Computed values

Task: estimate the r2SCAN + dilute-defect thermodynamics result for Al<sub>2</sub>Ca (Fd-3m) (Al excess of 0.2 at.%) (remark: this method missed its lab check on diffusion in compounds; a lower path may exist).
Answer: effective activation energy at 300 °C of diffusion by the Ca interstitial, formation plus migration 6.13 eV